Simulation summary

Compound & Symmetry & System & Method & Result \\
\hline
tungsten (W) & Im-3m & ordered alloy with arsenic at a site fraction x = 1/16 on the tungsten sublattice, W15As (Pm-3m), neutral cell, [100] uniaxial tension with lateral and shear stresses relaxed & DFT (r2SCAN) & energy relative to the unstrained structure at 1% tensile strain 1.7 meV/atom; energy relative to the unstrained structure at 2.5% tensile strain 10.3 meV/atom; energy relative to the unstrained structure at 5% tensile strain 38.2 meV/atom; energy relative to the unstrained structure at 7.5% tensile strain 79.0 meV/atom; energy relative to the unstrained structure at 10% tensile strain 129.1 meV/atom; energy relative to the unstrained structure at 12.5% tensile strain 184.5 meV/atom \\
cubic Mo3Al & Pm-3n & structure type Cr3Si, tensile axis ∥ [111], other σ_ij = 0 & DFT (r2SCAN) & energy relative to the unstrained structure at 1% tensile strain 1.3 meV/atom; energy relative to the unstrained structure at 2.5% tensile strain 8.2 meV/atom; energy relative to the unstrained structure at 5% tensile strain 31.4 meV/atom; energy relative to the unstrained structure at 7.5% tensile strain 67.7 meV/atom; energy relative to the unstrained structure at 10% tensile strain 115.1 meV/atom; energy relative to the unstrained structure at 12.5% tensile strain 171.6 meV/atom \\
cubic barium fluoride (BaF2) & Fm-3m & fluorite, sheared on the (001) plane in the [110] direction, all other stresses relaxed to zero & DFT (r2SCAN) & energy increase ΔE relative to the unsheared crystal at 1.4% shear strain 0.3 meV/atom; energy increase ΔE relative to the unsheared crystal at 3.5% shear strain 2.0 meV/atom; energy increase ΔE relative to the unsheared crystal at 7% shear strain 7.9 meV/atom; energy increase ΔE relative to the unsheared crystal at 10.5% shear strain 17.5 meV/atom; energy increase ΔE relative to the unsheared crystal at 14% shear strain 30.8 meV/atom; energy increase ΔE relative to the unsheared crystal at 17.5% shear strain 47.4 meV/atom \\
cubic yttria (Y2O3) & Ia-3 & bixbyite structure, uniaxial tension along [100], other stresses relaxed & DFT (r2SCAN) & energy relative to the unstrained structure at 15% tensile strain 173.8 meV/atom; energy relative to the unstrained structure at 17.5% tensile strain 238.3 meV/atom \\